| formula | symmetry | case | method | remark | result |
|---|---|---|---|---|---|
| Ni<sub>2</sub>AuGa | P4/mmm | (001) in-plane biaxial strain of +2.4% | WC | - | density of states within about 0.2 eV of the Fermi level 0.378 states/eV per atom; mean Fermi velocity 2.675 10⁵ m/s; energy relative to the unstrained cell 7.182 meV/atom; mean in-plane stress, positive in tension 3.574 GPa |
| GaBiO<sub>4</sub> | Cmmm | - | SevenNet-l3i5 (machine-learned potential) | - | shear modulus (Hill average) 62.15 GPa; Young's modulus (Hill average) 162.3 GPa; Poisson's ratio (Hill average) 0.306; longitudinal speed of sound in a polycrystal 5.385 km/s; transverse speed of sound in a polycrystal 2.849 km/s; elastic Debye temperature 409.8 K |
| LaAgZnAs<sub>2</sub> | P3m1 | - | GGA-PBEsol | - | volume 22 Å³/atom |
| Na<sub>3</sub>F<sub>2</sub>Cl | P-3m1 | - | WC | without LO-TO splitting | top optical phonon 309 cm-1 |